{"compound": "baddeleyite-type HfO2", "system": "sulfur dopant on an oxygen site complexed with a silicon dopant on a hafnium site, energetically preferred configuration in each charge state", "method": "DD-r2SCAN", "remark": "not checked against measurements", "minimum principal component of the elastic dipole tensor for q = 0 (positive = expansive) [eV]": 4.1, "second-largest principal component of the elastic dipole tensor for charge state 0 (positive if the defect expands the lattice) [eV]": 8.2, "elastic dipole tensor, max. principal value (q = 0, > 0 for expansion) [eV]": 19.7}
{"compound": "wurtzite GaN", "system": "cadmium dopant on a gallium site complexed with a sulfur dopant on a nitrogen site, energetically preferred configuration in each charge state", "method": "HSE06 hybrid DFT", "remark": "not checked against measurements", "lowest of the three principal elastic dipole components, charge +1, Fermi level pinned to the VBM (positive = lattice dilation) [eV]": 22.6, "intermediate principal double-force moment of the defect (elastic dipole, positive = expansive), charge +1, Fermi level at the top of the valence band [eV]": 25.3, "P_max(q = +1, E_F = E_VBM), largest eigenvalue of the elastic dipole tensor (positive = expansion) [eV]": 28.1}
{"compound": "4H-SiC", "space_group": "P63mc", "system": "beryllium dopant on a silicon site complexed with a gallium dopant on a silicon site, energetically preferred configuration in each charge state", "method": "DD-r2SCAN", "remark": "the pair may not be bound; not checked against measurements", "lowest of the three principal elastic dipole components, charge -2, Fermi level pinned to the VBM (positive = lattice dilation) [eV]": -0.8, "intermediate principal double-force moment of the defect (elastic dipole, positive = expansive), charge -2, Fermi level at the top of the valence band [eV]": 5.9, "P_max(q = -2, E_F = E_VBM), largest eigenvalue of the elastic dipole tensor (positive = expansion) [eV]": 14.0}
{"compound": "bixbyite In2O3", "space_group": "Ia-3", "system": "tungsten dopant on an indium site complexed with a zinc dopant on an indium site, energetically preferred configuration in each charge state", "method": "HSE06 hybrid DFT", "remark": "not checked against measurements", "lowest of the three principal elastic dipole components, charge +2, Fermi level pinned to the VBM (positive = lattice dilation) [eV]": -6.0, "intermediate principal double-force moment of the defect (elastic dipole, positive = expansive), charge +2, Fermi level at the top of the valence band [eV]": -3.9, "P_max(q = +2, E_F = E_VBM), largest eigenvalue of the elastic dipole tensor (positive = expansion) [eV]": -1.5}
{"compound": "alpha-quartz SiO2", "space_group": "P3221", "system": "Ga on Si's site next to S on O's site, in its lowest form at each charge", "method": "r2SCAN meta-GGA", "remark": "depends on the cell's size; not checked against measurements", "lowest of the three principal elastic dipole components, charge +1, Fermi level pinned to the VBM (positive = lattice dilation) [eV]": -14.9, "intermediate principal double-force moment of the defect (elastic dipole, positive = expansive), charge +1, Fermi level at the top of the valence band [eV]": 1.4, "P_max(q = +1, E_F = E_VBM), largest eigenvalue of the elastic dipole tensor (positive = expansion) [eV]": 10.1}
{"compound": "C", "space_group": "Fd-3m", "system": "S on C's site next to S on C's site, in its lowest form at each charge", "method": "r2SCAN meta-GGA", "lowest of the three principal elastic dipole components, charge +2, Fermi level pinned to the VBM (positive = lattice dilation) [eV]": 46.9, "intermediate principal double-force moment of the defect (elastic dipole, positive = expansive), charge +2, Fermi level at the top of the valence band [eV]": 46.9, "P_max(q = +2, E_F = E_VBM), largest eigenvalue of the elastic dipole tensor (positive = expansion) [eV]": 57.1}
{"compound": "cuprite Cu2O", "system": "potassium interstitial, most stable configuration on the diffusion path", "method": "HSE06 hybrid DFT", "remark": "a rival form or path lies close; not checked against measurements", "lowest of the three principal elastic dipole components, charge +1, Fermi level pinned to the VBM (positive = lattice dilation) [eV]": 16.2, "intermediate principal double-force moment of the defect (elastic dipole, positive = expansive), charge +1, Fermi level at the top of the valence band [eV]": 16.3, "P_max(q = +1, E_F = E_VBM), largest eigenvalue of the elastic dipole tensor (positive = expansion) [eV]": 20.1}
{"compound": "β-Ga2O3", "space_group": "C2/m", "system": "iron dopant on a gallium site complexed with a germanium dopant on a gallium site, energetically preferred configuration in each charge state", "method": "HSE06 hybrid DFT", "remark": "the supercell may bias an open shell's anisotropy; not checked against measurements", "minimum principal component of the elastic dipole tensor for q = 0 (positive = expansive) [eV]": 3.0, "second-largest principal component of the elastic dipole tensor for charge state 0 (positive if the defect expands the lattice) [eV]": 4.6, "elastic dipole tensor, max. principal value (q = 0, > 0 for expansion) [eV]": 5.3}
{"compound": "α-Al2O3", "system": "nitrogen dopant on an oxygen site complexed with a silicon dopant on an aluminum site, energetically preferred configuration in each charge state", "method": "HSE06 hybrid DFT", "remark": "the supercell may bias an open shell's anisotropy; not checked against measurements", "lowest of the three principal elastic dipole components, charge +1, Fermi level pinned to the VBM (positive = lattice dilation) [eV]": -5.0, "intermediate principal double-force moment of the defect (elastic dipole, positive = expansive), charge +1, Fermi level at the top of the valence band [eV]": -2.2, "P_max(q = +1, E_F = E_VBM), largest eigenvalue of the elastic dipole tensor (positive = expansion) [eV]": 5.1}
{"compound": "baddeleyite (ZrO2)", "system": "lanthanum dopant on a zirconium site complexed with a fluorine interstitial, energetically preferred configuration in each charge state", "method": "r2SCAN meta-GGA", "remark": "not checked against measurements", "lowest of the three principal elastic dipole components, charge -2, Fermi level pinned to the VBM (positive = lattice dilation) [eV]": 16.6, "intermediate principal double-force moment of the defect (elastic dipole, positive = expansive), charge -2, Fermi level at the top of the valence band [eV]": 19.5, "P_max(q = -2, E_F = E_VBM), largest eigenvalue of the elastic dipole tensor (positive = expansion) [eV]": 26.9}
{"compound": "wurtzite AlN", "space_group": "P63mc", "system": "Sc on Al's site next to Sc on Al's site, in its lowest form at each charge", "method": "r2SCAN meta-GGA", "remark": "not checked against measurements", "lowest of the three principal elastic dipole components, charge -1, Fermi level pinned to the VBM (positive = lattice dilation) [eV]": 13.5, "intermediate principal double-force moment of the defect (elastic dipole, positive = expansive), charge -1, Fermi level at the top of the valence band [eV]": 25.1, "P_max(q = -1, E_F = E_VBM), largest eigenvalue of the elastic dipole tensor (positive = expansion) [eV]": 27.7}
{"compound": "zinc-blende GaAs", "space_group": "F-43m", "system": "Te on As's site next to interstitial H, in its lowest form at each charge", "method": "HSE06 hybrid DFT", "remark": "the pair may not be bound", "lowest of the three principal elastic dipole components, charge +2, Fermi level pinned to the VBM (positive = lattice dilation) [eV]": 10.9, "intermediate principal double-force moment of the defect (elastic dipole, positive = expansive), charge +2, Fermi level at the top of the valence band [eV]": 11.6, "P_max(q = +2, E_F = E_VBM), largest eigenvalue of the elastic dipole tensor (positive = expansion) [eV]": 14.9}
{"compound": "wurtzite ZnO", "space_group": "P63mc", "system": "indium dopant on a zinc site complexed with a nitrogen dopant on an oxygen site, energetically preferred configuration in each charge state", "method": "HSE06 hybrid DFT", "remark": "not checked against measurements", "minimum principal component of the elastic dipole tensor for q = 0 (positive = expansive) [eV]": 6.5, "second-largest principal component of the elastic dipole tensor for charge state 0 (positive if the defect expands the lattice) [eV]": 7.1, "elastic dipole tensor, max. principal value (q = 0, > 0 for expansion) [eV]": 7.1}
{"compound": "rhombohedral AlLaO3", "space_group": "R-3c", "system": "silicon dopant on an aluminum site complexed with an aluminum vacancy, energetically preferred configuration in each charge state", "method": "r2SCAN meta-GGA", "remark": "rough, as the host's stress is far from linear; not checked against measurements", "lowest of the three principal elastic dipole components, charge -2, Fermi level pinned to the VBM (positive = lattice dilation) [eV]": 3.5, "intermediate principal double-force moment of the defect (elastic dipole, positive = expansive), charge -2, Fermi level at the top of the valence band [eV]": 4.4, "P_max(q = -2, E_F = E_VBM), largest eigenvalue of the elastic dipole tensor (positive = expansion) [eV]": 5.5}
{"compound": "cubic Y2O3", "system": "germanium dopant on an yttrium site complexed with a hafnium dopant on an yttrium site, energetically preferred configuration in each charge state", "method": "DD-r2SCAN", "remark": "the supercell may bias an open shell's anisotropy; not checked against measurements", "lowest of the three principal elastic dipole components, charge -1, Fermi level pinned to the VBM (positive = lattice dilation) [eV]": -6.7, "intermediate principal double-force moment of the defect (elastic dipole, positive = expansive), charge -1, Fermi level at the top of the valence band [eV]": 2.6, "P_max(q = -1, E_F = E_VBM), largest eigenvalue of the elastic dipole tensor (positive = expansion) [eV]": 4.7}
{"compound": "zircon (ZrSiO4)", "system": "chlorine dopant on an oxygen site complexed with an oxygen vacancy, most stable configuration on the diffusion path", "method": "r2SCAN meta-GGA", "remark": "not checked against measurements", "lowest of the three principal elastic dipole components, charge +1, Fermi level pinned to the VBM (positive = lattice dilation) [eV]": -2.1, "intermediate principal double-force moment of the defect (elastic dipole, positive = expansive), charge +1, Fermi level at the top of the valence band [eV]": 5.0, "P_max(q = +1, E_F = E_VBM), largest eigenvalue of the elastic dipole tensor (positive = expansion) [eV]": 21.9}
{"compound": "A-type La2O3", "system": "zirconium dopant on a lanthanum site complexed with the oxygen self-interstitial, energetically preferred configuration in each charge state", "method": "DD-r2SCAN", "remark": "not checked against measurements", "lowest of the three principal elastic dipole components, charge -1, Fermi level pinned to the VBM (positive = lattice dilation) [eV]": 1.4, "intermediate principal double-force moment of the defect (elastic dipole, positive = expansive), charge -1, Fermi level at the top of the valence band [eV]": 1.4, "P_max(q = -1, E_F = E_VBM), largest eigenvalue of the elastic dipole tensor (positive = expansion) [eV]": 8.0}
{"compound": "rutile GeO2", "space_group": "P42/mnm", "system": "antimony dopant on a germanium site complexed with an oxygen vacancy, energetically preferred configuration in each charge state", "method": "DD-r2SCAN", "remark": "the pair may not be bound; not checked against measurements", "lowest of the three principal elastic dipole components, charge +3, Fermi level pinned to the VBM (positive = lattice dilation) [eV]": 7.2, "intermediate principal double-force moment of the defect (elastic dipole, positive = expansive), charge +3, Fermi level at the top of the valence band [eV]": 24.2, "P_max(q = +3, E_F = E_VBM), largest eigenvalue of the elastic dipole tensor (positive = expansion) [eV]": 25.4}
{"compound": "zircon-type HfSiO4", "system": "fluorine dopant on an oxygen site complexed with a lanthanum dopant on a hafnium site, energetically preferred configuration in each charge state", "method": "HSE06 hybrid DFT", "remark": "not checked against measurements", "minimum principal component of the elastic dipole tensor for q = 0 (positive = expansive) [eV]": 23.1, "second-largest principal component of the elastic dipole tensor for charge state 0 (positive if the defect expands the lattice) [eV]": 25.1, "elastic dipole tensor, max. principal value (q = 0, > 0 for expansion) [eV]": 28.3}